Formula; Case; Theory; Remark; Transition level above valence band of amorphous InGaZnO4 (+6/+4) [eV]; Transition level above valence band of amorphous InGaZnO4 (+4/0) [eV]
substitutional N on the O site plus added H near the a-SiO₂/a-InGaZnO₄ heterointerface (interface model 2); depth in a-InGaZnO₄ = 3.5 Å, relative to interface 2; HISS; "one site in one model; the passivant doesn't stay bonded at the defect; includes a wider rearrangement of the stack; an unsure charge correction; its depth differs with its charge; the same calculation in HSE06 missed its lab check"; 1.44; 1.59